First-principles data

At the r2SCAN+rVV10 level, F7Sb2 (space group P21/m, no. 11) shows a nearest-neighbour bond length d(Sb–F) of 1.89 Å.

At the r²SCAN level, AgNbS3 (space group Cmcm) shows a nearest-neighbour bond length d(Ag–S) of 2.43 Å and a nearest-neighbour bond length d(Nb–S) of 2.54 Å.

At the r²SCAN level, LiNbWO6 (space group P-421m) shows a nearest-neighbour bond length d(W–O) of 1.75 Å, a nearest-neighbour bond length d(Nb–O) of 1.91 Å and a nearest-neighbour bond length d(Li–O) of 2.00 Å.

At the r²SCAN level, BaCeN2 (space group P63/mmc) shows a nearest-neighbour bond length d(Ce–N) of 2.45 Å and a nearest-neighbour bond length d(Ba–N) of 2.87 Å.

At the r²SCAN level, RbLaMo2O8 (space group P4/nnc) shows a nearest-neighbour bond length d(Mo–O) of 1.77 Å, a nearest-neighbour bond length d(La–O) of 2.51 Å and a nearest-neighbour bond length d(Rb–O) of 3.06 Å.

At the r²SCAN level, Nb3Sb2Te5 (space group I-43m, no. 217) shows a nearest-neighbour bond length d(Nb–Te) of 2.89 Å and a nearest-neighbour bond length d(Nb–Sb) of 2.91 Å.

At the r²SCAN level, Cd5OS4 (space group I-4m2, no. 119) shows a nearest-neighbour bond length d(Cd–O) of 2.25 Å and a nearest-neighbour bond length d(Cd–S) of 2.53 Å.

At the r²SCAN level, AgAlCr4Se8 (space group F-43m, no. 216) shows a nearest-neighbour bond length d(Al–Se) of 2.44 Å, a nearest-neighbour bond length d(Cr–Se) of 2.48 Å and a nearest-neighbour bond length d(Ag–Se) of 2.55 Å.

At the r²SCAN level, Ba3CaSb2O9 (space group C2/c) shows a nearest-neighbour bond length d(Sb–O) of 1.93 Å, a nearest-neighbour bond length d(Ca–O) of 2.27 Å and a nearest-neighbour bond length d(Ba–O) of 2.70 Å.

According to r2SCAN+rVV10, SrB2Se6 (space group Cmc21) has a nearest-neighbour bond length d(B–Se) of 2.02 Å and a nearest-neighbour bond length d(Sr–Se) of 3.16 Å.

At the r²SCAN level, La5O12Y3 (space group I212121, no. 24) shows a nearest-neighbour bond length d(Y–O) of 2.28 Å and a nearest-neighbour bond length d(La–O) of 2.39 Å.

At the r²SCAN level, C2NTi6 (space group P42/mnm, no. 136) shows a nearest-neighbour bond length d(Ti–N) of 2.08 Å and a nearest-neighbour bond length d(Ti–C) of 2.10 Å.